{"compound": "GePo4RaTl2", "space_group": "P-421c", "method": "HSE06", "theoretical E_g (direct) [eV]": 0.88}
{"compound": "CrMoN4Sc2", "space_group": "C2", "method": "HSE06", "theoretical E_g (direct) [eV]": 1.44}
{"compound": "AlCu5La12S19Se9Si3", "space_group": "P1", "method": "HSE06", "theoretical E_g (direct) [eV]": 2.77}
{"compound": "CsFeO2", "space_group": "Pbca", "method": "r²SCAN+U", "theoretical E_g (direct) [eV]": 3.70}
{"compound": "Mn4Se2Si", "space_group": "I4/mmm", "method": "HSE06", "theoretical E_g (direct) [eV]": 1.48}
{"compound": "CuNO6W", "space_group": "P-1", "method": "r²SCAN+rVV10", "theoretical E_g (direct) [eV]": 0.92}
{"compound": "BaNbO4Rb", "space_group": "P21/c", "method": "HSE06", "theoretical E_g (direct) [eV]": 5.93}
{"compound": "Mg3N2Se2V", "space_group": "Pc", "method": "r²SCAN+rVV10", "theoretical E_g (direct) [eV]": 0.32}
{"compound": "FPSi3", "space_group": "Cmc21", "method": "HSE06", "theoretical E_g (direct) [eV]": 1.63}
{"compound": "BeAlBON2", "space_group": "R3m", "method": "HSE06", "theoretical E_g (direct) [eV]": 7.94}
{"compound": "orthorhombic BeSiN2", "space_group": "Pna21", "method": "HSE06", "theoretical E_g (direct) [eV]": 6.67}
{"compound": "Cd3CuO4", "space_group": "Pm", "method": "r²SCAN+U", "theoretical E_g (direct) [eV]": 0.22}